Calculated properties

monoclinic hafnium oxide (space group P2_1/c), zirconium-oxygen pair (Zr(Hf)–O(i)), charge -1, spin 1/2, about C1 symmetry, nucleus: Hf with 8 O at 2.06 to 2.31 Å, 2.1 Å from the atom with the most spin; PBEsol on HSE06 geometries (remark: this charge is never the stable one; the isotropic part lacks core polarization); A_iso(¹⁷⁷Hf): -20.8 MHz; dipolar ¹⁷⁷Hf hyperfine coupling constant T (A∥ = a_iso + 2T): -0.50 MHz